Calculated properties

Within r²SCAN+rVV10 on r²SCAN geometries, cleavage fracture along a (111) sheet of H_i defects in Al (space group Fm-3m, cubic) (H coverage 1.61 atoms nm⁻² or 1 per 9 primitive 1×1 cells, no net cell charge, cleavage through a 2.30 Å interlayer gap) (remark: not checked against measurements) is found to have a change in unrelaxed cleavage energy per H atom with respect to the pristine crystal of -0.50 eV, a rigid-block cohesive strength estimated at the separation of maximum traction in r2SCAN of 13.0 GPa and a peak traction change Δσ_max/σ_max,0 relative to the pure crystal (estimated at the r²SCAN peak opening) of -7.6 %.